| formula | case | functional | remark | ground-state Bader charge of C [e] | final-state Bader charge of C, including the core-hole charge [e] | increase in the adsorbate's Bader electron population with the core hole (an overestimate of the charge transfer) | spread of initial-state C 1s binding-energy shifts over like sites (maximum minus minimum) [eV] |
|---|---|---|---|---|---|---|---|
| dried non-crystalline SiO2 with strained, surface-exposed Si and free OH at an areal density of 1.4 nm⁻² | C atom (in C4H10Ga; bonded to 2 H, C and Ga; one of 2 alike) of reacted GaEt3 (split into C4H10Ga (on O) and C2H5 (on Si)), areal coverage of 0.69 per square nanometer | r²SCAN on r²SCAN+rVV10 geometries | one small patch, and a learned potential made the glass; the surface is metastable, as it has a lower form; other products may be lower | -0.36 | -1.18 | 0.11 | 0.17 |